Calculated properties

We ran LDA on Ag2CuSn (space group P2_1/m, No. 11) ((100)-plane biaxial strain: +3%) and found that its longest distance from Ag to its first shell of neighbours is 3.303 Å and its strain normal to the (100) plane is -3.700 %.